MACE-MPA-0 (machine-learned potential) run on WTeO6 in P4/mmm finished: Hill shear modulus = 111.1 GPa, Hill-averaged Young's modulus = 272.8 GPa, elastic stiffness coefficient c11 = 474.5 GPa, elastic stiffness coefficient c12 = 7.38 GPa, elastic stiffness coefficient c13 = 13.37 GPa, elastic stiffness coefficient c33 = 487.4 GPa
GGA-PBE run on TiSiC2 in R3m, -1% uniaxial strain along [0001] finished: lattice constant a = 3.199 Å, c-axis length = 15.95 Å, mass per unit volume = 3.523 g/cm^3, average nearest-neighbor distance = 1.933 Å, shortest bond length from Si to its first coordination sphere = 1.899 Å, maximum distance from Si to its first-shell neighbors = 1.934 Å
GFN1-xTB (tight binding) run on SbGa4As5 in Cm finished: bulk modulus B = 63 GPa
GGA-PBE run on SnGe2N4 in Pm, -0.75% uniaxial strain along [100] (remark: doubtful) finished: hole effective mass (harmonic mean over directions) = 2.079 m_0
GGA-PBEsol run on HfZr2TiO8 in Cmm2, -1.5% biaxial strain in the (001) plane finished: volume per atom = 11.8 A^3/atom
MACE-MPA-0 (machine-learned potential) run on NiCuAl2 in P4/mmm, -4.5% biaxial strain in the (110) plane finished: volume per atom = 11.8 A^3/atom
GGA-PBEsol run on tantalum diselenide, two-dimensional (2D) nanosheet finished: average nearest-neighbor distance = 2.585 Å, distance between the outermost atomic planes = 3.314 Å, lattice constant a = 3.437 Å, mean distance between the tantalum site and the 6 closest atoms = 2.585 Å
GGA-PBE run on TaZr2MoB8 in Pmmm finished: density of electronic states g(E) within roughly 0.4 eV on either side of the Fermi level = 0.282 states/eV per atom
GGA-PBE run on Au2CuInBi in P3m1 finished: density of electronic states g(E) within roughly 0.2 eV on either side of the Fermi level = 0.383 states/eV per atom
LDA run on CdSnZn2O4 in C2/m (remark: doubtful: it includes the strain energy of another functional's geometry) finished: E_form = -1.34 eV/atom
GGA-PBE run on Sn4O7Te in Pmm2, on the lattice of Zr4O7Te finished: density of electronic states g(E) within roughly 0.4 eV on either side of the Fermi level = 0.138 states/eV per atom
GGA-PBE run on Ba2CuCrF8 in Fmmm, -0.75% biaxial strain in the (100) plane finished: magnetic moment per atom = 0.38 μB per atom